Computed values

compound  case  theory  remark  E_seg^FS, solute from a bulk substitutional site in Ir to the TiN fracture surface (negative = binding) [eV]
interfacial W in the Ir(111)/N-TiN(111) coincidence interface (N-terminated TiN)  areal solute density 1/1.02 nm⁻², commensurate 16:13 surface cells, θ = 13.9°, ε(TiN) = 0.8%, 0.8%  r²SCAN  not checked against measurements; an idealized interface, with no sites tried inside the TiN  1.10